1. InNiSb (F4̄3m): SevenNet-l3i5 (machine-learned potential) (remark: without LO-TO splitting) top optical phonon 135 cm⁻¹
2. PbGeTeO6 (P312), (11-20) surface, 10.2 Å film: PBEsol ionization potential 7.20 eV